Calculated properties

AmSiBO$_{5}$ in P3$_{1}$ by HSE => calculated smallest valence-to-conduction band separation at the same k-point 3.45 eV